First-principles data

| crystal | system | method | remark | result |
|---|---|---|---|---|
| bare TiN(100) | reaction [C6H6N]* + TiI4 → I* + [C6H6N]TiI3* at a full inhibitor layer of aniline (bound by aniline → C6H6N* + ½ H2; 4.5 per nm²), less one molecule per cell,, 1.78 nm² cell | rev-vdW-DF2//r2SCAN+rVV10 | not checked against measurements; a product has no bond to the surface, and might desorb; other bonds change too | reaction energy (from the separated reactants to the adsorbed products) -0.52 eV |
| a-HfO₂ with a surface OH coverage of 6.7 per nm² | reaction [C6H6N]* + InMe3 → Me* + [C6H6N]InMe2 (InMe3 = trimethylindium) at a full inhibitor layer of aniline (bound by aniline + OH* → C6H6N* + H2O; 4.2 per nm²), less one molecule per cell,, lateral cell area: 1.19 nm² | r2SCAN+rVV10 | not checked against measurements; one patch of a glass that a learned potential made | reaction energy (from the separated reactants to the separated products) 1.05 eV |
| Ru(0001) (clean surface) | reaction Ni(dmap)2 → C10H23N2NiO2* + H* (by C-H scission; Ni(dmap)2 = bis(1-dimethylamino-2-propoxo)nickel), lateral cell area: 1.57 nm² | optB88-vdW//r2SCAN+rVV10 | not checked against measurements; its electronic state is in doubt | reaction energy (from the separated reactants to the adsorbed products, with the surface annealed) -3.60 eV |
| methylated amorphous SiO2 (a model of SiOCH), with 2.8 Si-CH3 and 1.4 OH per nm², carrying the product of O-H* + Mo(NMe2)4 → O-Mo(NMe2)3* + HNMe2 | reaction Mo(NMe2)3* + H2 → MoH(NMe2)2* + HNMe2, lateral cell area: 1.45 nm² | rev-vdW-DF2//r2SCAN+rVV10 | not checked against measurements; a structure isn't fully relaxed; one patch of a glass that a learned potential made; the reference surface isn't in its lowest form; the reference surface relaxed to a lower form; the slab may have a lower form | reaction energy (from the separated reactants to the adsorbed products) 0.01 eV; reaction energy (from the separated reactants to the separated products) 0.78 eV; desorption energy of the gaseous product 0.77 eV |
| a-Al₂O₃ with 7.2 F/nm² | reaction Hf(NMe2)4 → Hf(NMe2)3* + NMe2* (Hf(NMe2)4 = tetrakis(dimethylamido)hafnium) at a full inhibitor layer of aniline (bound by aniline → aniline*; 0.9 per nm²), lateral cell area: 1.11 nm² | rev-vdW-DF2//r2SCAN+rVV10 | not checked against measurements; in the adsorbed product the ligand only bridges to the surface; one patch of a glass that a learned potential made; the slab has a lower form | reaction energy (from the separated reactants to the adsorbed products) -1.51 eV |
| Cu(111) (clean surface) | reaction Hf(MeCp)2Me2 → Hf(MeCp)2Me* + Me* (Hf(MeCp)2Me2 = dimethylbis(methylcyclopentadienyl)hafnium) at a full inhibitor layer of butanethiol (bound by BuSH → C4H9S* + ½ H2; 6.1 per nm²), lateral cell area: 1.48 nm² | rev-vdW-DF2//r2SCAN+rVV10 | not checked against measurements; a product has no bond to the surface, and might desorb; a surface atom is drawn up, over an unknown barrier | reaction energy (from the separated reactants to the adsorbed products) 1.95 eV |
| Si(100)-(2×1), with one NH2 and one H on each dimer, and every NH2 on the same side of the row | reaction [C4H9S]* + MoCl5 → Cl* + [C4H9S]MoCl4 at a full inhibitor layer of butanethiol (bound by BuSH + NH2* → C4H9S* + NH3; 3.4 per nm²), less one molecule per cell,, 1.18 nm² cell | rev-vdW-DF2//r2SCAN+rVV10 | not checked against measurements | reaction energy (from the separated reactants to the adsorbed products) -1.29 eV; reaction energy (from the separated reactants to the separated products) -0.35 eV |
| Pt(111) (clean surface) | reaction [C4H7O]* + Hf(NMe2)4 → NMe2* + [C4H7O]Hf(NMe2)3* (Hf(NMe2)4 = tetrakis(dimethylamido)hafnium) at a full inhibitor layer of butanal (bound by butanal → C4H7O* + ½ H2; 5.4 per nm²), less one molecule per cell,, lateral cell area: 1.67 nm² | r2SCAN+rVV10 | not checked against measurements; the reference layer relaxed to a lower form | reaction energy (from the separated reactants to the adsorbed products) -0.03 eV |
| amorphous MoO₃ surface bearing 4.1 OH groups per square nanometer, a model of the native oxide on Mo metal | reaction [C2H5O]* + Ru(tmm)(CO)3 → [C2H5O]Ru(tmm)(CO)2* + CO (Ru(tmm)(CO)3 = tricarbonyl(trimethylenemethane)ruthenium) at a full inhibitor layer of ethanol (bound by EtOH + OH* → C2H5O* + H2O; 3.4 per nm²), lateral cell area: 1.46 nm² | HSE06-D3(BJ)//r2SCAN+rVV10 | not checked against measurements; one patch of a glass that a learned potential made | reaction energy (from the separated reactants to the separated products) 1.33 eV |
| hydroxylated monoclinic ZrO2(-111), with 4.5 bridging OH per nm², carrying the product of O-H* + Ru(EtCp)(NC4H4) → O-Ru(EtCp)* + pyrrole | reaction Ru(EtCp)* + H2 → RuH(EtCp)* + H* (with that H on an atom that held the fragment), lateral cell area: 1.33 nm² | optB88-vdW//r2SCAN+rVV10 | not checked against measurements; the precursor's own reaction is doubtful | reaction energy (from the separated reactants to the adsorbed products) -0.66 eV |
| Si₀.₅Ge₀.₅(100)-(2×1):H (1 H per dimer atom) | reaction MoO2Cl2 → MoO2Cl2* (in which the surface's Ge-Si bond parts), lateral cell area: 1.22 nm² | optB88-vdW//r2SCAN+rVV10 | not checked against measurements; a structure isn't fully relaxed; one random arrangement of the alloy | reaction energy (from the separated reactants to the adsorbed products, with the surface annealed) -1.13 eV |
| amorphous Si3N4 with 4.3 NH2 and 4.3 NH per nm² | reaction N-H* + Ir(acac)3 → N-Ir(acac)2* + Hacac (Ir(acac)3 = tris(acetylacetonato)iridium), 2.33 nm² cell | r2SCAN+rVV10 | not checked against measurements; its edge-sharing tetrahedra may be unusually reactive; one patch of a glass that a learned potential made; the slab has a lower form | reaction energy (from the separated reactants to the adsorbed products) -0.24 eV; reaction energy (from the separated reactants to the separated products) 1.17 eV; desorption energy of the gaseous product 1.41 eV |
| W(110) (clean surface) | reaction C5H14NSi* + H2 → SiMe3(NMe2) + H* at a full inhibitor layer of (dimethylamino)trimethylsilane (bound by SiMe3(NMe2) → SiC5H14N* + ½ H2; 2.0 per nm²), lateral cell area: 1.48 nm² | RPBE//r2SCAN+rVV10 | r2SCAN+rVV10 missed its lab check on layers' densities and losses | reaction energy (from the separated reactants to the adsorbed products) -0.53 eV; reaction energy (from the separated reactants to the separated products) -1.45 eV; desorption energy of the gaseous product -0.92 eV |
| Mo(110) (clean surface) | reaction Ru(cymene)(chd) → C16H21Ru* + H* (by C-H scission; Ru(cymene)(chd) = (1,3-cyclohexadiene)(p-cymene)ruthenium), lateral cell area: 1.12 nm² | r2SCAN+rVV10 | not checked against measurements | reaction energy (from the separated reactants to the adsorbed products) -3.92 eV |
| OH/4H-SiC(0001) (one OH on every first-layer Si) | reaction Mo(PhEt)2 → Mo(PhEt)* + PhEt (Mo(PhEt)2 = bis(ethylbenzene)molybdenum), lateral cell area: 0.98 nm² | rev-vdW-DF2//r2SCAN+rVV10 | not checked against measurements; on the hexagonally stacked one of this polytype's two terraces | reaction energy (from the separated reactants to the separated products) 1.20 eV |